DFT results

[DFT (PBEsol)] Ni2In3 [P-3m1], (0001) facet, 15.8 Å thick: mean distance to the nearest neighbour = 2.620 Å, distance between the film's outermost nuclei = 14.26 Å, shortest distance between two atoms = 2.604 Å
[DFT (PBEsol)] Ti4CN3 [C2/m], (010) facet, 7.5 Å thick: mean distance to the nearest neighbour = 2.022 Å, distance between the film's outermost nuclei = 6.070 Å, shortest distance between two atoms = 1.965 Å
[DFT (PBEsol)] TaWGeSi3 [Amm2], (010) facet, 4.6 Å thick: mean distance to the nearest neighbour = 2.537 Å, distance between the film's outermost nuclei = 2.868 Å, shortest distance between two atoms = 2.481 Å
[r2SCAN meta-GGA] Ga4AlAs5 [Cm], (11-20) facet, 4.0 Å thick: mean distance to the nearest neighbour = 2.389 Å, distance between the film's outermost nuclei = 2.492 Å, shortest distance between two atoms = 2.386 Å
[PBE+D3(BJ)] ReVS3Te [Pmn2_1], ultrathin sheet, 2L: mean distance to the nearest neighbour = 2.405 Å, height between the outermost atoms = 9.734 Å, mean spacing of the layers = 6.304 Å
[DFT (PBE)] CdZnO2 [R3m], (11-20) facet, 6.9 Å thick: mean distance to the nearest neighbour = 1.987 Å, distance between the film's outermost nuclei = 5.527 Å, shortest distance between two atoms = 1.884 Å
[DFT (PBE)] TaWO4 [Cmmm], (010) facet, 10.6 Å thick: mean distance to the nearest neighbour = 1.985 Å, distance between the film's outermost nuclei = 10.05 Å, shortest distance between two atoms = 1.887 Å
[DFT-LDA] full-Heusler MnFe2Si, (110) facet, 7.7 Å thick: mean distance to the nearest neighbour = 2.316 Å, distance between the film's outermost nuclei = 5.910 Å, shortest distance between two atoms = 2.256 Å